Relaxed structures from a DFT study of Fe on Ir's site at the 1/2⟨110⟩ 60° dislocation in Ir (Fm-3m)

They can include metastable forms and reference structures, such as a clean host or a free molecule. Learned potentials proposed many of the starting structures, and made any amorphous part.

The defect in the dipole's cell (FeIr629, net moment 2 μB), relaxed in PBEsol with the first 417 atoms held:
630
Lattice="41.2196 0 -0.6772 1.2199 26.5685 0.7014 0 0 8.1259" pbc="T T T"
Ir 34.02 0.874 -0.262
Ir 29.19 1.041 -0.292
Ir 24.336 1.26 -0.314
Ir 38.848 0.854 -0.192
Ir 35.643 3.057 -0.193
Ir 30.854 3.17 -0.224
Ir 26.027 3.374 -0.24
Ir 32.51 5.323 -0.163
Ir 27.737 5.492 -0.171
Ir 22.82 5.698 -0.175
Ir 40.429 3.069 -0.131
Ir 37.247 5.254 -0.142
Ir 24.94 7.872 -0.109
Ir 20.484 8.04 -0.073
Ir 26.536 10.019 -0.053
Ir 16.011 7.983 0.024
Ir 21.998 10.23 -0.01
Ir 23.564 12.403 0.025
Ir 17.475 10.246 0.074
Ir 19.005 12.484 0.07
Ir 15.953 14.682 0.139
Ir 20.551 14.695 0.09
Ir 22.118 16.889 0.12
Ir 12.946 10.178 0.213
Ir 14.444 12.432 0.158
Ir 11.351 14.57 0.23
Ir 23.715 19.074 0.159
Ir 25.382 21.24 0.206
Ir 11.497 7.925 0.259
Ir 9.859 12.287 0.304
Ir 27.056 23.379 0.269
Ir 28.732 25.497 0.338
Ir 23.893 25.694 0.313
Ir 8.376 9.992 0.387
Ir 5.27 12.09 0.448
Ir 6.76 14.384 0.36
Ir 2.274 7.549 0.544
Ir 6.922 7.704 0.468
Ir 3.773 9.811 0.503
Ir 2.463 0.949 0.604
Ir 3.997 3.19 0.607
Ir 0.762 5.301 0.563
Ir 5.506 5.436 0.586
Ir 7.292 1.122 0.678
Ir 8.803 3.365 0.669
Ir 10.305 5.602 0.677
Ir 12.145 1.304 0.775
Ir 17.028 1.386 0.948
Ir 13.699 3.519 0.879
Ir 21.9 1.357 1.022
Ir 18.641 3.585 1.041
Ir 36.431 0.846 1.119
Ir 31.609 0.943 1.074
Ir 26.766 1.15 1.052
Ir 33.252 3.097 1.143
Ir 28.447 3.265 1.122
Ir 23.597 3.489 1.104
Ir 15.245 5.711 1.092
Ir 38.034 3.048 1.187
Ir 34.88 5.274 1.2
Ir 39.614 5.263 1.228
Ir 30.131 5.398 1.186
Ir 25.317 5.599 1.183
Ir 20.22 5.746 1.175
Ir 27.206 7.746 1.238
Ir 18.258 8.008 1.315
Ir 22.705 7.995 1.259
Ir 24.265 10.141 1.319
Ir 2.131 25.277 1.271
Ir 19.733 10.259 1.379
Ir 21.284 12.469 1.398
Ir 22.851 14.649 1.43
Ir 5.482 23.209 1.39
Ir 6.988 25.452 1.382
Ir 13.752 7.978 1.495
Ir 15.216 10.219 1.49
Ir 16.726 12.467 1.462
Ir 13.652 14.636 1.533
Ir 18.251 14.704 1.465
Ir 24.428 16.827 1.468
Ir 15.171 16.891 1.512
Ir 19.802 16.921 1.481
Ir 12.038 19.034 1.535
Ir 16.707 19.131 1.51
Ir 21.382 19.122 1.511
Ir 8.789 21.141 1.481
Ir 13.537 21.285 1.504
Ir 18.272 21.353 1.531
Ir 10.291 23.387 1.456
Ir 15.081 23.522 1.514
Ir 11.82 25.629 1.454
Ir 12.154 12.372 1.579
Ir 9.054 14.484 1.645
Ir 10.546 16.768 1.584
Ir 7.398 18.868 1.626
Ir 23.007 21.306 1.554
Ir 24.653 23.467 1.613
Ir 19.867 23.557 1.579
Ir 16.652 25.742 1.564
Ir 21.483 25.749 1.647
Ir 9.222 7.81 1.74
Ir 10.664 10.097 1.656
Ir 7.565 12.187 1.735
Ir 5.95 16.577 1.71
Ir 26.309 25.604 1.682
Ir 6.079 9.893 1.807
Ir 0.049 0.886 1.904
Ir 1.602 3.119 1.934
Ir 3.131 5.362 1.928
Ir 4.603 7.618 1.871
Ir 4.875 1.031 1.997
Ir 6.399 3.274 1.99
Ir 7.892 5.521 1.958
Ir 9.719 1.218 2.072
Ir 11.224 3.461 2.081
Ir 14.583 1.353 2.225
Ir 19.468 1.397 2.347
Ir 16.165 3.555 2.34
Ir 12.782 5.647 2.277
Ir 34.02 0.874 2.447
Ir 29.19 1.041 2.416
Ir 24.336 1.26 2.395
Ir 21.138 3.581 2.435
Ir 38.848 0.854 2.517
Ir 35.643 3.057 2.515
Ir 30.854 3.17 2.485
Ir 26.027 3.374 2.469
Ir 32.51 5.323 2.546
Ir 27.737 5.492 2.538
Ir 17.706 5.741 2.507
Ir 22.82 5.698 2.534
Ir 40.429 3.069 2.577
Ir 37.247 5.254 2.567
Ir 24.94 7.872 2.6
Ir 20.484 8.04 2.636
Ir 16.011 7.983 2.732
Ir 26.536 10.019 2.656
Ir 21.998 10.23 2.698
Ir 23.564 12.403 2.733
Ir 4.559 25.355 2.693
Ir 17.475 10.246 2.783
Ir 19.005 12.484 2.778
Ir 15.953 14.682 2.848
Ir 20.551 14.695 2.799
Ir 17.486 16.921 2.847
Ir 22.118 16.889 2.828
Ir 6.395 21.055 2.807
Ir 11.166 21.22 2.848
Ir 7.888 23.301 2.78
Ir 12.688 23.464 2.837
Ir 9.407 25.544 2.772
Ir 12.946 10.178 2.922
Ir 14.444 12.432 2.867
Ir 11.351 14.57 2.938
Ir 12.857 16.839 2.896
Ir 9.711 18.96 2.923
Ir 14.371 19.093 2.871
Ir 19.045 19.142 2.863
Ir 23.715 19.074 2.867
Ir 25.382 21.24 2.915
Ir 15.905 21.333 2.87
Ir 20.639 21.343 2.898
Ir 17.475 23.554 2.904
Ir 14.233 25.7 2.857
Ir 11.497 7.925 2.968
Ir 9.859 12.287 3.013
Ir 8.244 16.68 2.993
Ir 27.056 23.379 2.977
Ir 22.258 23.529 2.953
Ir 28.732 25.497 3.046
Ir 23.893 25.694 3.022
Ir 19.07 25.762 2.969
Ir 8.376 9.992 3.096
Ir 6.76 14.384 3.069
Ir 6.922 7.704 3.177
Ir 3.773 9.811 3.212
Ir 5.27 12.09 3.156
Ir 2.463 0.949 3.312
Ir 3.997 3.19 3.316
Ir 0.762 5.301 3.272
Ir 5.506 5.436 3.295
Ir 2.274 7.549 3.253
Ir 7.292 1.122 3.386
Ir 8.803 3.365 3.377
Ir 10.305 5.602 3.386
Ir 12.145 1.304 3.484
Ir 13.699 3.519 3.587
Ir 17.028 1.386 3.657
Ir 21.9 1.357 3.731
Ir 18.641 3.585 3.749
Ir 36.431 0.846 3.828
Ir 31.609 0.943 3.783
Ir 26.766 1.15 3.761
Ir 28.447 3.265 3.831
Ir 23.597 3.489 3.813
Ir 15.245 5.711 3.801
Ir 38.034 3.048 3.895
Ir 33.252 3.097 3.852
Ir 34.88 5.274 3.908
Ir 39.614 5.263 3.937
Ir 30.131 5.398 3.894
Ir 25.317 5.599 3.892
Ir 20.22 5.746 3.883
Ir 27.206 7.746 3.947
Ir 18.258 8.008 4.023
Ir 22.705 7.995 3.968
Ir 24.265 10.141 4.028
Ir 2.131 25.277 3.98
Ir 19.733 10.259 4.088
Ir 21.284 12.469 4.106
Ir 22.851 14.649 4.139
Ir 5.482 23.209 4.098
Ir 6.988 25.452 4.091
Ir 13.752 7.978 4.203
Ir 15.216 10.219 4.199
Ir 16.726 12.467 4.17
Ir 13.652 14.636 4.241
Ir 18.251 14.704 4.174
Ir 24.428 16.827 4.177
Ir 15.171 16.891 4.221
Ir 19.802 16.921 4.19
Ir 12.038 19.034 4.244
Ir 16.707 19.132 4.218
Ir 21.382 19.122 4.219
Ir 8.789 21.141 4.19
Ir 13.537 21.285 4.213
Ir 18.272 21.353 4.239
Ir 10.291 23.387 4.164
Ir 15.081 23.522 4.222
Ir 11.82 25.629 4.163
Ir 12.154 12.372 4.288
Ir 10.546 16.768 4.292
Ir 7.398 18.868 4.335
Ir 23.007 21.306 4.263
Ir 24.653 23.467 4.322
Ir 19.867 23.557 4.287
Ir 16.652 25.742 4.273
Ir 9.222 7.81 4.449
Ir 10.664 10.097 4.365
Ir 7.565 12.187 4.444
Ir 9.054 14.484 4.353
Ir 5.95 16.577 4.419
Ir 26.309 25.604 4.39
Ir 21.483 25.749 4.355
Ir 6.079 9.893 4.516
Ir 0.049 0.886 4.613
Ir 1.602 3.119 4.642
Ir 3.131 5.362 4.637
Ir 4.603 7.618 4.579
Ir 4.875 1.031 4.705
Ir 6.399 3.274 4.699
Ir 7.892 5.521 4.667
Ir 9.719 1.218 4.78
Ir 11.224 3.461 4.79
Ir 14.583 1.353 4.933
Ir 16.165 3.555 5.048
Ir 12.782 5.647 4.985
Ir 29.19 1.041 5.125
Ir 24.336 1.26 5.103
Ir 19.468 1.397 5.056
Ir 21.138 3.581 5.144
Ir 34.02 0.874 5.156
Ir 38.848 0.854 5.226
Ir 35.643 3.057 5.224
Ir 30.854 3.17 5.194
Ir 26.027 3.374 5.178
Ir 27.737 5.492 5.246
Ir 17.706 5.741 5.216
Ir 22.82 5.698 5.243
Ir 40.429 3.069 5.286
Ir 32.51 5.323 5.254
Ir 37.247 5.254 5.275
Ir 24.94 7.872 5.308
Ir 20.484 8.04 5.344
Ir 16.011 7.983 5.441
Ir 26.536 10.019 5.365
Ir 21.998 10.23 5.407
Ir 23.564 12.403 5.442
Ir 4.559 25.355 5.402
Ir 17.475 10.246 5.492
Ir 19.005 12.484 5.487
Ir 20.551 14.695 5.508
Ir 22.118 16.889 5.537
Ir 6.395 21.055 5.516
Ir 7.888 23.301 5.489
Ir 12.688 23.464 5.546
Ir 9.407 25.544 5.481
Ir 12.946 10.178 5.63
Ir 14.444 12.432 5.576
Ir 11.351 14.57 5.647
Ir 15.953 14.682 5.556
Ir 12.857 16.839 5.605
Ir 17.486 16.921 5.556
Ir 9.711 18.96 5.631
Ir 14.371 19.093 5.58
Ir 19.045 19.142 5.572
Ir 23.715 19.074 5.576
Ir 11.166 21.22 5.557
Ir 25.382 21.24 5.623
Ir 15.905 21.333 5.579
Ir 20.639 21.343 5.607
Ir 17.475 23.554 5.613
Ir 14.233 25.7 5.565
Ir 11.497 7.925 5.676
Ir 9.859 12.287 5.722
Ir 8.244 16.68 5.702
Ir 27.056 23.379 5.686
Ir 22.258 23.529 5.662
Ir 23.893 25.694 5.73
Ir 19.07 25.762 5.678
Ir 8.376 9.992 5.804
Ir 6.76 14.384 5.778
Ir 28.732 25.497 5.755
Ir 6.922 7.704 5.885
Ir 3.773 9.811 5.921
Ir 5.27 12.09 5.865
Ir 2.463 0.949 6.021
Ir 3.997 3.19 6.024
Ir 0.762 5.301 5.981
Ir 5.506 5.436 6.003
Ir 2.274 7.549 5.961
Ir 7.292 1.122 6.095
Ir 8.803 3.365 6.086
Ir 10.305 5.602 6.094
Ir 12.145 1.304 6.192
Ir 13.699 3.519 6.296
Ir 17.028 1.386 6.366
Ir 21.9 1.357 6.439
Ir 36.431 0.846 6.537
Ir 31.609 0.943 6.492
Ir 26.766 1.15 6.47
Ir 28.447 3.265 6.539
Ir 23.597 3.489 6.521
Ir 18.641 3.585 6.458
Ir 15.245 5.711 6.509
Ir 38.034 3.048 6.604
Ir 33.252 3.097 6.561
Ir 34.88 5.274 6.617
Ir 39.614 5.263 6.645
Ir 30.131 5.398 6.603
Ir 25.317 5.599 6.6
Ir 20.22 5.746 6.592
Ir 27.206 7.746 6.655
Ir 18.258 8.008 6.732
Ir 22.705 7.995 6.677
Ir 24.265 10.141 6.737
Ir 2.131 25.277 6.689
Ir 19.733 10.259 6.796
Ir 21.284 12.469 6.815
Ir 22.851 14.649 6.848
Ir 5.482 23.209 6.807
Ir 6.988 25.452 6.799
Ir 13.752 7.978 6.912
Ir 15.216 10.219 6.908
Ir 16.726 12.467 6.879
Ir 18.251 14.704 6.882
Ir 24.428 16.827 6.886
Ir 15.171 16.891 6.929
Ir 19.802 16.921 6.899
Ir 16.707 19.132 6.927
Ir 21.382 19.122 6.928
Ir 8.789 21.141 6.899
Ir 13.537 21.285 6.922
Ir 18.272 21.353 6.948
Ir 10.291 23.387 6.873
Ir 15.081 23.522 6.931
Ir 11.82 25.629 6.871
Ir 12.154 12.372 6.997
Ir 13.652 14.636 6.95
Ir 10.546 16.768 7.001
Ir 7.398 18.868 7.043
Ir 12.038 19.034 6.952
Ir 23.007 21.306 6.971
Ir 24.653 23.467 7.03
Ir 19.867 23.557 6.996
Ir 16.652 25.742 6.982
Ir 10.664 10.097 7.074
Ir 9.054 14.484 7.062
Ir 5.95 16.577 7.128
Ir 26.309 25.604 7.099
Ir 21.483 25.749 7.064
Ir 9.222 7.81 7.158
Ir 6.079 9.893 7.224
Ir 7.565 12.187 7.153
Ir 0.049 0.886 7.322
Ir 3.131 5.362 7.346
Ir 4.603 7.618 7.288
Ir 4.875 1.031 7.414
Ir 1.602 3.119 7.351
Ir 6.399 3.274 7.407
Ir 7.892 5.521 7.376
Ir 9.719 1.218 7.489
Ir 11.224 3.461 7.498
Ir 14.583 1.353 7.642
Ir 12.782 5.647 7.694
Ir 19.468 1.397 7.765
Ir 16.165 3.555 7.757
Ir 21.138 3.581 7.852
Ir 17.706 5.741 7.925
Ir 4.559 25.355 8.11
Ir 6.395 21.055 8.225
Ir 7.888 23.301 8.198
Ir 9.407 25.544 8.19
Ir 12.857 16.839 8.313
Ir 17.486 16.921 8.265
Ir 9.711 18.96 8.34
Ir 14.371 19.093 8.289
Ir 19.045 19.142 8.28
Ir 11.166 21.22 8.266
Ir 15.905 21.333 8.287
Ir 20.639 21.343 8.316
Ir 12.688 23.464 8.254
Ir 17.475 23.554 8.321
Ir 14.233 25.7 8.274
Ir 8.244 16.68 8.411
Ir 22.258 23.529 8.371
Ir 19.07 25.762 8.387
Ir 34.148 7.5 -0.119
Ir 38.821 7.468 -0.116
Ir 29.502 7.642 -0.119
Ir 35.734 9.697 -0.086
Ir 40.366 9.703 -0.112
Ir 31.117 9.815 -0.073
Ir 37.289 11.906 -0.065
Ir 38.817 14.135 -0.054
Ir 40.332 16.379 -0.075
Ir 41.8 18.626 -0.057
Ir 32.695 11.987 -0.033
Ir 28.119 12.183 -0.007
Ir 34.277 14.173 0.001
Ir 29.713 14.352 0.036
Fe 35.822 16.358 0.03
Ir 25.147 14.571 0.064
Ir 31.297 16.509 0.08
Ir 26.73 16.74 0.107
Ir 32.873 18.649 0.14
Ir 37.299 18.555 0.087
Ir 28.345 18.902 0.157
Ir 35.224 20.863 0.218
Ir 30.177 21.048 0.211
Ir 40.235 20.882 0.268
Ir 36.831 23.012 0.338
Ir 31.898 23.159 0.285
Ir 3.661 16.477 0.445
Ir 38.462 25.212 0.425
Ir 33.595 25.28 0.365
Ir 2.169 14.212 0.516
Ir 41.779 23.073 0.464
Ir 0.669 11.953 0.552
Ir 36.483 7.47 1.238
Ir 41.158 7.497 1.234
Ir 31.819 7.559 1.234
Ir 33.421 9.738 1.276
Ir 38.05 9.683 1.258
Ir 28.819 9.906 1.289
Ir 34.993 11.929 1.306
Ir 39.588 11.916 1.264
Ir 30.402 12.074 1.334
Ir 36.537 14.151 1.318
Ir 41.098 14.162 1.254
Ir 38.052 16.351 1.318
Ir 3.973 20.984 1.348
Ir 25.842 12.3 1.363
Ir 31.99 14.242 1.373
Ir 27.433 14.467 1.405
Ir 33.587 16.4 1.392
Ir 39.544 18.618 1.394
Ir 29.019 16.633 1.451
Ir 35.094 18.556 1.468
Ir 30.626 18.785 1.505
Ir 26.039 19 1.514
Ir 32.637 20.936 1.565
Ir 37.769 20.852 1.584
Ir 27.769 21.151 1.564
Ir 29.472 23.273 1.631
Ir 34.341 23.048 1.658
Ir 39.315 23.038 1.738
Ir 36.027 25.217 1.744
Ir 31.16 25.386 1.703
Ir 4.464 14.288 1.794
Ir 40.906 25.24 1.844
Ir 1.461 9.748 1.895
Ir 2.971 12.012 1.86
Ir 1.381 16.411 1.886
Ir 2.836 18.653 1.85
Ir 1.475 20.935 2.42
Ir 34.148 7.5 2.59
Ir 38.821 7.47 2.594
Ir 29.502 7.641 2.589
Ir 35.733 9.694 2.622
Ir 40.366 9.703 2.597
Ir 31.114 9.811 2.636
Ir 37.29 11.907 2.64
Ir 40.329 16.377 2.628
Ir 41.801 18.626 2.649
Ir 32.694 11.986 2.675
Ir 28.119 12.183 2.701
Ir 38.816 14.136 2.655
Ir 34.269 14.162 2.708
Ir 29.712 14.352 2.744
Ir 35.823 16.35 2.719
Ir 3.045 23.114 2.667
Ir 25.147 14.571 2.773
Ir 31.298 16.51 2.784
Ir 26.732 16.741 2.816
Ir 37.306 18.571 2.794
Ir 32.869 18.648 2.851
Ir 28.346 18.903 2.867
Ir 35.219 20.87 2.929
Ir 30.177 21.048 2.919
Ir 40.235 20.879 2.978
Ir 36.831 23.014 3.047
Ir 31.899 23.158 2.994
Ir 5.104 18.754 3.078
Ir 38.462 25.212 3.134
Ir 33.595 25.279 3.073
Ir 2.169 14.211 3.225
Ir 3.66 16.477 3.155
Ir 41.777 23.072 3.172
Ir 0.669 11.953 3.261
Ir 36.484 7.47 3.946
Ir 41.159 7.497 3.943
Ir 31.818 7.558 3.943
Ir 33.421 9.738 3.984
Ir 38.048 9.692 3.966
Ir 28.818 9.906 3.998
Ir 34.993 11.928 4.016
Ir 39.589 11.916 3.972
Ir 30.402 12.075 4.042
Ir 36.545 14.127 4.043
Ir 41.099 14.16 3.962
Ir 38.077 16.351 4.047
Ir 25.842 12.3 4.071
Ir 31.99 14.243 4.083
Ir 27.434 14.468 4.114
Ir 33.562 16.407 4.12
Ir 39.544 18.613 4.103
Ir 3.973 20.983 4.057
Ir 29.028 16.632 4.159
Ir 35.09 18.566 4.182
Ir 30.626 18.786 4.217
Ir 26.039 19 4.222
Ir 32.635 20.938 4.274
Ir 37.765 20.852 4.292
Ir 27.771 21.152 4.273
Ir 29.471 23.274 4.339
Ir 34.347 23.046 4.367
Ir 39.313 23.038 4.447
Ir 31.16 25.386 4.412
Ir 4.464 14.288 4.503
Ir 36.026 25.216 4.453
Ir 1.461 9.748 4.603
Ir 2.971 12.011 4.568
Ir 1.372 16.411 4.596
Ir 2.835 18.652 4.558
Ir 40.906 25.24 4.553
Ir 1.476 20.937 5.129
Ir 34.148 7.5 5.298
Ir 38.821 7.471 5.301
Ir 29.502 7.641 5.298
Ir 35.733 9.694 5.331
Ir 40.366 9.703 5.305
Ir 31.115 9.81 5.344
Ir 40.332 16.378 5.347
Ir 37.291 11.902 5.352
Ir 32.694 11.986 5.386
Ir 28.119 12.183 5.411
Ir 38.819 14.135 5.363
Ir 34.269 14.162 5.422
Ir 41.801 18.628 5.361
Ir 3.046 23.114 5.377
Ir 29.712 14.352 5.454
Ir 25.147 14.571 5.481
Ir 35.822 16.35 5.461
Ir 31.299 16.51 5.503
Ir 26.732 16.74 5.524
Ir 37.305 18.574 5.511
Ir 32.876 18.647 5.558
Ir 28.345 18.903 5.575
Ir 35.202 20.86 5.644
Ir 30.178 21.048 5.628
Ir 40.235 20.881 5.686
Ir 31.899 23.158 5.702
Ir 5.103 18.754 5.786
Ir 36.825 23.008 5.755
Ir 38.459 25.211 5.843
Ir 33.595 25.28 5.782
Ir 2.168 14.212 5.932
Ir 3.66 16.477 5.861
Ir 41.779 23.073 5.881
Ir 0.669 11.953 5.97
Ir 36.483 7.47 6.655
Ir 41.158 7.497 6.651
Ir 31.818 7.559 6.652
Ir 33.421 9.737 6.692
Ir 38.05 9.683 6.676
Ir 28.819 9.906 6.707
Ir 34.993 11.928 6.726
Ir 39.588 11.916 6.682
Ir 41.099 14.161 6.672
Ir 30.401 12.074 6.751
Ir 25.842 12.3 6.78
Ir 36.54 14.136 6.757
Ir 31.99 14.242 6.793
Ir 27.433 14.467 6.822
Ir 33.587 16.399 6.849
Ir 38.052 16.353 6.775
Ir 39.543 18.618 6.814
Ir 3.973 20.984 6.765
Ir 29.019 16.633 6.868
Ir 35.103 18.534 6.913
Ir 30.627 18.785 6.923
Ir 26.039 19 6.931
Ir 32.637 20.936 6.983
Ir 37.765 20.851 7.003
Ir 27.77 21.152 6.982
Ir 29.472 23.273 7.048
Ir 34.341 23.048 7.077
Ir 31.16 25.386 7.12
Ir 4.463 14.288 7.211
Ir 39.314 23.039 7.155
Ir 36.027 25.216 7.162
Ir 1.461 9.748 7.311
Ir 2.971 12.012 7.277
Ir 1.381 16.411 7.304
Ir 2.836 18.653 7.267
Ir 40.906 25.24 7.261
Ir 1.476 20.935 7.837
Ir 3.046 23.113 8.085
Ir 5.104 18.755 8.495
